- Sc₃Ga₄Ge₂ in #189: r2SCAN meta-GGA mean Bader atomic volume of scandium 12.0 Å3, mean Bader atomic volume of gallium 18.7 Å3, mean Bader atomic volume of germanium 24.8 Å3
- BaMgPdSn2 in P4/nmm: r2SCAN meta-GGA worst-axis resistivity scaling figure of merit ρ0 × λ 37.7 ×10⁻¹⁶ Ω m²
- Ba₂RuAgN in #123: r²SCAN+rVV10 N_5d(EF) of Ba in states/(eV·Ba atom) 0.47, N_4d(EF) of Ru in states/(eV·Ru atom) 0.60, N_4d(EF) of Ag in states/(eV·Ag atom) 0.015, N_2p(EF) of N in states/(eV·N atom) 0.21
- CaLaTe₂ in #166: r²SCAN+rVV10 mean energy of the filled tellurium 5p states measured from the Fermi level -3.88 eV
- Ca₂AuSn₃ in #69: r2SCAN meta-GGA formation energy from the elements -0.56 eV per atom
- La₄Cu₃Ge in #25: r2SCAN meta-GGA nearest-neighbour spacing d(Cu–Cu) 2.54 Å, nearest-neighbour bond length d(Cu–Ge) 2.63 Å, nearest-neighbour bond length d(La–Cu) 3.05 Å
- FeGaAl in #107: r2SCAN meta-GGA formation energy from the elements -0.12 eV per atom
- Ru₃IrO₈ in #71: r2SCAN meta-GGA density of states at the Fermi level with spin-orbit coupling 0.40 per eV per atom, SOC-corrected cohesive energy 5.10 eV per atom
- Ti₂Ni₂CuAl₅ in #127: r2SCAN meta-GGA width of the energy range where the principal components of Re ε differ in sign 0.00 eV, mean interband ε″ (800–2500 nm) 46
- YPt₁₀Bi in #47: r2SCAN meta-GGA bare plasma frequency ωpl 4.38 eV, r.m.s. Fermi speed 4.41 ×10⁵ m/s, resistivity–mean free path product (ρλ) 12.1 ×10⁻¹⁶ Ω m², lowest plasma frequency ωp 3.99 eV, highest plasma frequency ωp in any direction 5.02 eV, ρλ product along the best axis 8.92 ×10⁻¹⁶ Ω m²
- RbCoUN3 in P21/m: r2SCAN meta-GGA magnitude of the Co spin magnetic moment with spin-orbit coupling 1.62 Bohr magnetons
- ScPd4Sn in C2/m, 119Sn Mössbauer spectrum: r2SCAN meta-GGA Sn isomer shift relative to CaSnO₃ or SnO₂ 1.42 mm/s, quadrupolar splitting for Sn -0.40 mm/s, principal EFG component Vzz at the Sn site 4.66 ×10²¹ V/m², ηQ(Sn) 0.48